compound; symmetry; case; method; remark; result
PtAgCu2; Pmm2; -; r²SCAN+rVV10; doubtful: it includes the strain energy of another functional's geometry; formation energy 0.01 eV/atom
PtPd₂Ni₆; C2/m; -; DFT (PBEsol); -; mean distance from the Ni site to its 12 nearest neighbours 2.562 Å
InSeS; C2/m; -; AFQMC; -; cohesive energy 3.333 eV/atom
CsCuF₆; R3̄; +1.5% equibiaxial strain in (101̄0); r²SCAN+SOC; -; calculated smallest direct gap 1.367 eV